Computed values

crystal	theory	result
BN(110) (zinc blende structure) covered by CoAl(110)	r2SCAN+rVV10 with HSE06 band edges	Schottky barrier to the conduction band 3.05 eV
TiO2(112) [I4_1/amd]/tetragonal WO3(001) stack	r2SCAN+rVV10 with HSE06 band edges	valence band offset (film relative to the substrate) 0.23 eV; conduction band offset (film relative to the substrate) 2.16 eV